Q: What does HSE06 give for an O vacancy with added 2 H near the interface of amorphous Al2O3 on ZnO(11-20) (0.5 Å deep in ZnO, measured from interface 1) (remark: one site in one model; a metastable level; the passivant doesn't stay bonded at the defect; a nearby site is lower; a lower state of another sort isn't counted; this method missed its lab check)?
A: The ε(+4/+3) − E_VBM, ZnO is 1.97 eV.